| formula | symmetry | case | functional | remark | result | lab value |
|---|---|---|---|---|---|---|
| Sb4 Se1 Te5 | P2/m, monoclinic | Cl_Se, 1 in every 4 substituted | r2SCAN+D3(BJ) | - | a-axis lattice constant 7.334 Å; length of lattice vector b 4.270 Å; c-axis length 10.54 Å; mean distance between the dopant and its 6 nearest neighbours 3.163 Å; relative change in volume per atom 0.396 % | - |
| Ge1 Ni2 Si1 Sr2 | Pmm2, orthorhombic | neutral V_Ge, 24-atom supercell, referenced to the pure elements | DFT (PBEsol) | - | ΔE_f 2.15 eV | - |
| In2GaAlSb4 | P3m1 | Pb substituting for In (site 1 of 2), under -2.4% of biaxial strain in the (0001) plane (on the ordered crystal's own axes), 1 in 8 | AM05 | doubtful: it includes the strain energy of another functional's geometry | substitution energy 0.97 eV | - |
| Al1 C1 Nb1 Si1 | R3m, rhombohedral | neutral Si_Al, 28-atom supercell | DFT (LDA) | - | DOS near E_F (about ±0.4 eV) 0.282 states/eV per atom | - |
| wurtzite indium mononitride | P63mc, hexagonal | (11-20)-oriented surface, film 3.6 angstroms in thickness | PBE+D3(BJ) | - | electron affinity (EA) 4.34 eV | InN (P63mc): electron affinity 5.8 eV (approximate) |
| MgSnO3 | C2/m | (001) surface, 6.0 Å film | DFT (PBE) | - | electron affinity (EA) 5.01 eV | - |
| O4 Ti1 W1 | I-4m2, tetragonal | (100)-oriented surface, film 5.8 angstroms in thickness | DFT (PBE) | - | work function Φ 4.17 eV | - |
| C5 Hf7 Ta1 | Cm, monoclinic | - | DFT (PBE) | - | DOS near E_F (about ±0.4 eV) 0.361 states/eV per atom | - |
| Nb1 Si4 W1 | I41/amd, tetragonal | (001)-oriented surface, film 12.0 angstroms in thickness | DFT (r2SCAN) | - | work function Φ 4.34 eV | - |
| Ag2 Al1 Ga1 O4 | P2/m, monoclinic | - | DFT (PBEsol) | - | atomic volume 11.4 A^3/atom | - |
| BN | Fmm2 | sheet, 3 layers | HSE06@PBE | - | calculated E_gap 5.12 eV | BN (hexagonal, P63/mmc): band gap 5.9 eV (monolayer, 298 K, approximate value) |
| As4 Ta5 | I4/m, tetragonal | - | DFT (PBEsol) | - | calculated E_gap 0.00 eV | - |
| C1 Si3 | Imm2, orthorhombic | - | DFT (r2SCAN) | - | DOS near E_F (about ±0.4 eV) 0.099 states/eV per atom | - |
| palladium (Pd) | Fm-3m, cubic | (111)-oriented surface, film 9.0 angstroms in thickness | WC | - | DOS near E_F (about ±0.2 eV) 2.185 states/eV per atom | - |
| Bi4 S3 Te3 | - | 2D slab | DFT (r2SCAN) | - | electron affinity (EA) 5.04 eV | - |
| ReMoW2S8 | - | sheet | DFT (PBEsol) | - | DOS near E_F (about ±0.4 eV) 0.261 states/eV per atom | - |